the gas-phase dissociative electron attachment e⁻ + SeMe(OSiMe3) → SeMe + OSiMe3⁻ was studied in r2SCAN-D4//ωB97X-D3(BJ) (remark: not checked against measurements), where its thermochemical reaction threshold ΔE(0 K) equals -0.15 eV.

Ga on As's site in zinc-blende GaAs in F-43m (net spin 0 μB at charge 0 and 1 μB at charge -1) was studied in DD-r2SCAN (remark: the spin is unsure), where its mass-weighted structural difference ΔQ = (Σ m$_{i}$ ΔR_i²)^½ between charge states 0 and -1 equals 2.71 amu^½ Å and its largest atomic displacement between the 0 and -1 charge states equals 0.24 Å.

The etch step (*Si)(*SiF)SiF2 + F(g) → (*SiF)SiF3 + *Si• (F• breaking the Si-Si back bond; once the site has reacted with 1 F2) on Si(110) surface with each topmost Si atom bonded to one F atom (1.25 nm² cell) was studied in HSE06-D3(BJ)//r2SCAN+rVV10 (remark: not checked against measurements), where its energy of reaction (infinitely separated reactants to product) equals -4.00 eV and its net energy change from non-interacting reactants to product at the preferred site among those tested equals -4.53 eV.

Within r2SCAN on PBEsol geometries, Mo on Nb's site at the 1/2⟨111⟩ screw dislocation in Nb in Im-3m (Burgers vector 1/2⟨111⟩, line along ⟨111⟩, one defect per 8.5 Å of line) (remark: this method missed its lab check in other metals; only the best place tried, as it's hardly bound or is repelled) is found to have a binding energy to the dislocation (positive = attractive) of -0.01 eV.

Within DD-PBE0 on HSE06 geometries, S on O's site next to Ta on Hf's site in monoclinic HfO2 in P21/c (charge -1, spin 1, on the O site with 3 Hf at a mean 2.08 Å, about C1 symmetry, nucleus: Hf with 6 O at 2.03 to 2.26 Å and 1 S at 2.53 Å, 3.49 Å from the atom with the most spin) is found to have a Voronoi spin population of the atom of 0.014 electrons.

Within DD-PBE0 on HSE06 geometries, a cobalt substitutional on hafnium (Co$_\text{Hf}$) in HfZrO$_{4}$ (hafnium zirconate) in No. 7 (polar orthorhombic phase, Hf and Zr in alternate (001) planes, charge +1, spin 1, about C1 symmetry, nucleus: O with 1 Co at 1.88 Å, 1 Hf at 2.14 Å and 2 Zr at 2.15 to 2.30 Å, 1.88 Å from the atom with the most spin) (remark: a lower, rearranged state exists; the ground state is unsure) is found to have an a$_{iso}$(¹⁷O) of 1.80 MHz, an electron–nuclear dipolar coupling constant T for ¹⁷O (A∥ = A$_{iso}$ + 2T) of 4.05 MHz, a ¹⁷O quadrupolar coupling constant C$_{Q}$ of -5.45 MHz and a Voronoi spin population of the atom of -0.056 electrons.

the aqueous cleavage of the Si-O bond of Si(OH)-O at a corner of the cube Si8O12, whose other corners bear H (a cluster model of SiO2) by acid hydrolysis with H3O⁺ (3 further explicit waters, etchant at 1 mol/L, associative path) was studied in r2SCAN-D4/SMD//B3LYP-D4 (remark: this method missed its lab check; probably too high, as the hydronium must stay beside the bond), where its relative Gibbs energy of the pre-reactive complex (25 °C, separated reactants as zero) equals 32.7 kJ/mol, its Gibbs free energy difference ΔG at 25 °C of transition state 1 (Si-O formation accompanied by H transfer) with respect to the sum of the isolated reactants equals 77.0 kJ/mol, its relative free energy ΔG of the adduct IM1 at 25 °C (separated reactants taken as zero) equals 77.8 kJ/mol, its Gibbs free energy change from the separated reactants to the second intermediate, an adduct, at 25 °C equals 96.9 kJ/mol, its free energy at 25 °C of the third activated complex (cleavage of the Si-O bond) with the separated reactants taken as zero equals 99.1 kJ/mol and its Gibbs free energy of the product complex relative to the separated reactants at 25 °C equals 43.8 kJ/mol.

Within r2SCAN+rVV10, the ligand transfer F* + Ga(NMe2)3 → NMe2* + GaF(NMe2)2, which hands NMe2 to a top Ga atom (originally bonded to 5 F) on fivefold site of GaF$_{3}$(01$\bar{1}$2) (2.01 nm² cell) (remark: this method missed its lab check on barriers; a higher saddle may lie on the way; a lower path may exist; the saddle may be that of another motion) is found to have an E$_{a}$ from the adsorbed state of 1.34 eV, an E$_{TS}$ relative to the separated reactants of -2.30 eV and a reverse barrier from the adsorbed products of 0.67 eV.